According to PBE with harmonic transition-state theory and trapping, H in the Mo matrix with 3000 ppm Ti solute at −0.8 GPa and a temperature of 60 °C (remark: positive pressure is hydrostatic tension) has a log10 of the permeability in mol/(m s Pa^½) of -18.67.